With HSE06, we obtain for Ga substituting for Au (next to 10 Au and 2 Sn) in Au5Sn (space group R32) (20% Ga) a density of states N(E) averaged over approximately E_F ± 0.4 eV of 0.244 states/eV per atom. Calculations on Mn incorporated on the Ru sublattice (6-fold site) in Sc₄Ru₇Ge₆ (space group Im-3m, cubic) (sublattice concentration 1/14) with r²SCAN yield a substitution energy E_sub of 0.44 eV. Calculations on ZrAuIn₂ (space group P4/mmm, tetragonal) with SOGGA yield a calculated band gap E_g of 0.00 eV. With PBEsol, we obtain for the (1 0 0) surface of SrCa₂Pd₂ (space group P4/mbm, tetragonal) (film 15.8 angstroms in thickness) a calculated band gap E_g of 0.00 eV. With rVV10, we obtain for the neutral Au vacancy in ZrAuAl₂ (space group P4/mmm, tetragonal) (periodic cell with 32 atoms) a density of states N(E) averaged over approximately E_F ± 0.4 eV of 0.457 states/eV per atom. With PBEsol, we obtain for Ti₂TaSb (space group P4₂/mmc, tetragonal) a density of states N(E) averaged over approximately E_F ± 0.4 eV of 1.270 states/eV per atom. Calculations on neutral interstitial O in ScPt₂Sn (space group P6₃/mmc, hexagonal) (32-atom supercell, elemental reference states) with PBEsol yield an energy of formation of -1.69 eV. With r2SCAN+D3(BJ), we obtain for InSbSe (space group Pm) a hole effective mass m_h* harmonically averaged over directions of 0.853 m_0.